transition-state theory on optB88-vdW//r2SCAN+rVV10 run on amorphous Si3N4 with 4.3 NH2 and 4.3 NH per nm², reaction N-H* + HfCp2Cl2 → N-Hf(C5H5)2Cl* + HCl (HfCp2Cl2 = dichlorobis(cyclopentadienyl)hafnium), 1.16 nm² cell, gas at 10 Pa (remark: r2SCAN+rVV10 missed its lab check on sticking probabilities; its edge-sharing tetrahedra may be unusually reactive; one patch of a glass that a learned potential made; the adsorbed and transition states count from slightly different forms of the surface; the slab has a lower form) finished: activation energy for reaction out of the adsorbed state from the Arrhenius equation at 250 °C = 0.87 eV, log10 of the surface reaction rate constant relative to the adsorbed state, k in s⁻¹, T = 250 °C = 3.1